First-principles data

cubic PbTiO3 (Pm-3m) by HSE06 => calculated VBM–CBM gap 2.70 eV